Computed values

r2SCAN gives Li2Si2O5·10H2O (space group C2) a net moment of 0.00 μB per atom. r2SCAN gives Ca3SnO4 (space group #160) a net moment of 0.00 μB per atom. r2SCAN gives Ni6CoMn8O23F (space group P1) a net moment of 0.15 μB per atom. r2SCAN+rVV10 gives ordered In0.5Ga1.5S3 (space group #1) a net moment of 0.00 μB per atom. r2SCAN gives molybdenum dinitride (space group #227) a net moment of 0.00 μB per atom. r2SCAN gives Na2Ni3TiO6 (space group C2/m) a net moment of 0.00 μB per atom. r2SCAN+U gives CaFeO(AsO4) (space group #19) a net moment of 0.00 μB per atom. HSE06 gives NaInS2 (space group #166) a net moment of 0.00 μB per atom. r2SCAN+U gives Na4FeOsW2O12 (space group #2) a net moment of 0.00 μB per atom. r2SCAN+rVV10 predicts that AuZn2Bi (space group #194) has a net moment of 0.00 μB per atom. r2SCAN gives rock-salt barium oxide (space group #225) a net moment of 0.00 μB per atom. r2SCAN gives MgAl2GeN4 (space group #7) a net moment of 0.00 μB per atom.